DFT results

Formula; Space group; Functional; Remark; Result
ZrSi/GaAs (001); -; r²SCAN with HSE06 band edges; "this method failed a lab check: a barrier's change between two contacts on one III–V crystal; this method failed a lab check: a barrier's change between two nitrides or other such compounds on Si or Ge"; "electron injection barrier 0.645 eV; hole injection barrier 0.580 eV"
P6422 TaSi2(10-10) on Pm-3m SrTiO3(110); -; r²SCAN+rVV10 with HSE06 band edges; this method failed a lab check: a barrier's change between two metals on one substrate; "electron injection barrier 0.0978 eV; hole injection barrier 3.24 eV"
Na (110)/LaH2 (111); -; r²SCAN+rVV10; -; "work of separation W_sep 0.622 J/m²; shortest distance across the interface 2.41 Å; junction contact potential 0.385 eV"
Rh on AlGaAs2(001); -; r²SCAN; -; γ_int -0.125 J/m²
Ta2N (11-2-1)/Al (111); -; r²SCAN+rVV10; -; "work of separation W_sep 3.15 J/m²; shortest distance across the interface 2.66 Å; junction contact potential 0.212 eV"
RbAu (110) on top of LaRhO3 (001); -; r²SCAN+rVV10 with HSE06 band edges; -; "VBO (RbAu − LaRhO3) 0.992 eV; CBO (RbAu − LaRhO3) -0.975 eV"
single-layer antimonene/ZrC (100) interface; -; r²SCAN+rVV10 with HSE06 band edges; "the sheet didn't stay whole; this method failed a lab check: a barrier's change between two contacts, against spectra"; "electron injection barrier 0.917 eV; hole injection barrier 0.552 eV"
TlBiTe2 (0001) on top of GaAs (111)A, coincidence cell 2; -; r²SCAN+rVV10 with HSE06 band edges; -; "VBO (TlBiTe2 − GaAs) 0.0660 eV; CBO (TlBiTe2 − GaAs) -1.04 eV"
KErTe2 (10-14) on top of BaSnO3 (100); -; r²SCAN+rVV10 with HSE06 band edges; 4f levels left out; "VBO (KErTe2 − BaSnO3) 3.38 eV; CBO (KErTe2 − BaSnO3) 2.44 eV"
a-Hf0.9Mg0.1O1.9/4H-SiC insulator-semiconductor interface; -; dielectric-dependent PBE0; a learned potential made the glass; calculated band gap of the dielectric 5.99 eV
Zn0.375Mg0.625S/Zn0.75Mg0.25S0.1875Se0.8125 on GaAs(110); -; HSE06+SOC; -; "CBO (Zn0.75Mg0.25S0.1875Se0.8125 − Zn0.375Mg0.625S) -0.229 eV; VBO (Zn0.375Mg0.625S − Zn0.75Mg0.25S0.1875Se0.8125) -0.847 eV; calculated band gap of Zn0.375Mg0.625S 3.75 eV; calculated band gap of Zn0.75Mg0.25S0.1875Se0.8125 2.68 eV"
cubic HfO2 (111) on top of Ca5P3O12F (0001); -; r²SCAN+rVV10 with HSE06 band edges; -; "VBO (HfO2 − Ca5P3O12F) 0.762 eV; CBO (HfO2 − Ca5P3O12F) -1.35 eV"
InxGa1−xAs (x = 0.0625)/Al0.75Ga0.25As0.75Sb0.25 heterojunction on GaAs(001); -; HSE06+SOC; -; "CBO (Al0.75Ga0.25As0.75Sb0.25 − In0.0625Ga0.9375As) 0.247 eV; VBO (In0.0625Ga0.9375As − Al0.75Ga0.25As0.75Sb0.25) -0.00340 eV; calculated band gap of In0.0625Ga0.9375As 1.19 eV; calculated band gap of Al0.75Ga0.25As0.75Sb0.25 1.44 eV"
rhombohedral RbLaS2; R-3m; r²SCAN+rVV10; -; bulk modulus K 42 GPa
bcc W (110)/MnGa (101), coincidence cell 2; -; r²SCAN+rVV10; -; "work of separation W_sep 4.12 J/m²; shortest distance across the interface 2.59 Å; junction contact potential 0.367 eV"
HfH2 (101)/Cu (111), coincidence cell 2; -; r²SCAN+rVV10; -; "work of separation W_sep 2.64 J/m²; shortest distance across the interface 1.79 Å; junction contact potential -1.23 eV"
AlInAs2 (001) [zincblende (100)] on top of IrP3 (100); -; r²SCAN+rVV10 with HSE06 band edges; -; "VBO (AlInAs2 − IrP3) -1.13 eV; CBO (AlInAs2 − IrP3) -0.423 eV"
orthorhombic HfZn5; Cmmm; r²SCAN; -; bulk modulus K 106 GPa
bilayer IrTe2; -; r²SCAN+rVV10; this method failed a lab check: work of separation; ideal work of separation 0.817 J/m²
Sr2ZnN2 (001)/SrH2 (001), coincidence cell 2; -; r²SCAN+rVV10; -; "work of separation W_sep 0.896 J/m²; shortest distance across the interface 2.40 Å; interface dipole (ID) -0.903 eV"
MgO2H2 (0001) on top of Li2O (111); -; r²SCAN+rVV10 with HSE06 band edges; -; "VBO (MgO2H2 − Li2O) -1.34 eV; CBO (MgO2H2 − Li2O) -1.46 eV"
bilayer LuOI; -; r²SCAN+rVV10; -; "ideal work of separation 0.268 J/m²; interlayer shear force constant per unit area 14.2 GPa/nm; vertical distance between the layers' facing surface atoms 3.29 Å"
In0.5625Al0.4375As0.5Sb0.5/InxAl1−xAs (x = 0.5625) heterojunction on In0.9375Ga0.0625As(001); -; HSE06+SOC; -; "CBO (In0.5625Al0.4375As − In0.5625Al0.4375As0.5Sb0.5) -0.268 eV; VBO (In0.5625Al0.4375As0.5Sb0.5 − In0.5625Al0.4375As) 0.338 eV; calculated band gap of In0.5625Al0.4375As0.5Sb0.5 0.922 eV; calculated band gap of In0.5625Al0.4375As 0.992 eV"
PbBi2Te4/GeSe bilayer; -; r²SCAN+rVV10 with HSE06 band edges; unreliable, as it has next to no gap; CBO (PbBi2Te4 − GeSe) -1.75 eV